First-principles data

copper (111) (clean starting surface, added fluorine coverage 4.6 nm⁻²), recoil ejection of Cu from the surface, out-of-plane outward kick to Cu, recoil energy 5.57 eV, surface bonds 9 Cu-Cu and 1 Cu-F, 1.45 Å below the highest atom, 0.66 nm² cell, T 0 K, one MD run by r2SCAN molecular dynamics (remark: may be off, as the trajectory didn't conserve energy well) => magnetic moment within the Cu's atomic spheres (at 14.14 fs) 0.00 μB, magnetic moment within the Cu's atomic spheres (at 26.02 fs) 0.00 μB, magnetic moment within the Cu's atomic spheres (at 41.41 fs) 0.00 μB, magnetic moment within the Cu's atomic spheres (at 58.52 fs) 0.00 μB, magnetic moment within the Cu's atomic spheres (at 77.91 fs) 0.00 μB, magnetic moment within the Cu's atomic spheres (at 100.79 fs) 0.00 μB